- Ti2Al3C4 [P6_3/mmc, hexagonal]: DFT (PBE) shear modulus 142 GPa, Young's modulus 343 GPa
- VNiB2 [Pnma, orthorhombic]: r2SCAN meta-GGA shear modulus 168.3 GPa, Young's modulus 420 GPa
- beta-tungsten monoboride [Cmcm, orthorhombic]: r2SCAN meta-GGA shear modulus 207 GPa, Young's modulus 521 GPa [expt.: Young's modulus = 608 GPa (β, orthorhombic Bf CrB-type)]
- CoAl3O6 [R3, rhombohedral]: r2SCAN+U shear modulus 165 GPa, Young's modulus 408 GPa
- MgS [P63/mmc]: r2SCAN meta-GGA shear modulus 23.7 GPa, Young's modulus 63 GPa
- OsTeSe [Pca2_1, orthorhombic]: r2SCAN meta-GGA shear modulus 104 GPa, Young's modulus 254 GPa
- TlCuTe2 [I-42d, tetragonal]: r2SCAN+rVV10 shear modulus 18 GPa, Young's modulus 49 GPa
- CsBiO2 [Pbcm]: r2SCAN+rVV10 shear modulus 11 GPa, Young's modulus 28 GPa
- BaAlBO4 [R3, rhombohedral]: r2SCAN meta-GGA shear modulus 54.6 GPa, Young's modulus 140 GPa
- HfCu2Zn [Fm-3m, cubic]: r2SCAN meta-GGA shear modulus 51 GPa, Young's modulus 136 GPa
- ScIrGa2 [Cmcm, orthorhombic]: r2SCAN meta-GGA shear modulus 37 GPa, Young's modulus 102 GPa
- W3MoTcN3 [P3m1, trigonal]: r2SCAN meta-GGA shear modulus 185.5 GPa, Young's modulus 476 GPa